formula	symmetry	method	E_form [eV atom⁻¹]
As2 Cs2 Sb1	No. 69	r2SCAN+rVV10	-0.55
Ge4 La1 Rh6	No. 187	r²SCAN	-0.79
FeNiRhPd	Pmmm	r²SCAN	-0.11
Ca3 In7 Ni4	No. 12	r²SCAN	-0.33
Al1 Fe2 Mn1	No. 216	r²SCAN	-0.17
C2 Co1 La1 Mn1	No. 119	r²SCAN	-0.17
As1 O4 Pt1	No. 109	r²SCAN	-0.80
SnGeO3	R-3	r2SCAN+rVV10	-1.72
Na2Tl3RhF9	P-3m1	r²SCAN	-2.20
Fe1 P1 S1	No. 31	r²SCAN	-0.47
Ga4 Pd3 Y2 Zn1	No. 115	r²SCAN	-0.76
H6 K3 Re1	No. 225	r²SCAN	-0.14